Simulation summary

When the neutral Zn vacancy (V_{Zn}) in Zn₂PbSi₆As₈ (space group #212) (Zn-rich chemical potentials) is calculated with r2SCAN, the E_form is 1.72 eV.
We ran r²SCAN+rVV10 on the neutral Al vacancy (V_{Al}) in AlTe (space group #12) (Al-rich chemical potentials) and found that its E_form is 1.69 eV.
When the neutral N vacancy (V_{N}) in TiB₄O₂N₄ (space group #143) (N-rich chemical potentials) is calculated with r2SCAN, the E_form is 6.78 eV.
We ran r²SCAN+U on the neutral O vacancy (V_{O}) in LaMnSbO₆ (space group #149) (O-rich chemical potentials) and found that its E_form is 3.61 eV.
We ran r2SCAN on the neutral Sr vacancy (V_{Sr}) in SrPu₂O₄ (space group #62) (Sr-rich chemical potentials) and found that its E_form is 1.83 eV.
We ran r²SCAN+U on the neutral Ti vacancy (V_{Ti}) in Ca₁₄Ti₁₃O₃₈H₃(OH) (space group #6) (Ti-rich chemical potentials) and found that its E_form is 2.34 eV.
We ran r²SCAN+rVV10 on the neutral Te vacancy (V_{Te}) in Ba₄As₂Te (space group #9) (Te-rich chemical potentials) and found that its E_form is 4.59 eV.
When the neutral Te vacancy (V_{Te}) in Tm₁₆SbTe₂₆ (space group #5) (Te-rich chemical potentials) is calculated with r²SCAN+rVV10, the E_form is 0.80 eV.
When the neutral N vacancy (V_{N}) in Zr₂Re₇N₁₄ (space group #40) (N-rich chemical potentials) is calculated with r2SCAN, the E_form is 0.58 eV.
When a neutral Ag vacancy in Li4Ag5CuCd4In10S24 (space group P-4) (Ag-rich) is calculated with r²SCAN+rVV10, the E_form is 1.35 eV.
When a neutral Cd vacancy in Hg9Cd9Zn2Te4S16 (space group P2) (Cd-rich) is calculated with r²SCAN+rVV10, the E_form is 3.27 eV.
When the neutral N vacancy (V_{N}) in ScAlZr₂N₂ (space group #194) (N-rich chemical potentials) is calculated with r2SCAN, the E_form is 4.39 eV.
We ran r2SCAN on the neutral S vacancy (V_{S}) in Y₅SiS₄ (space group #87) (S-rich chemical potentials) and found that its E_form is 4.79 eV.
When the neutral Cd vacancy (V_{Cd}) in Cd₃I₅ (space group #164) (Cd-rich chemical potentials) is calculated with r²SCAN+rVV10, the E_form is 0.83 eV.
When the neutral O vacancy (V_{O}) in M-YNbO₄ (O-rich chemical potentials) is calculated with r2SCAN, the E_form is 6.11 eV.
When a neutral N vacancy in MgZrN2 (space group R-3m) (N-rich) is calculated with r2SCAN, the E_form is 3.73 eV.